Crystal	Symmetry	Functional	Mean free path of electrons at 300 K in r2SCAN [nm]
Zn₅Ba	P6/mmm, no. 191	phonons alone in r²SCAN, at 300 K	5.2